Calculated properties

formula; space group; case; method; remark; surface energy [J/m²]
intermetallic Mg₂TaPt₃(110) surface; P4/mmm; 8.1-Å-thick slab; DFT-LDA; doubtful: it includes the strain energy of another functional's geometry; 2.12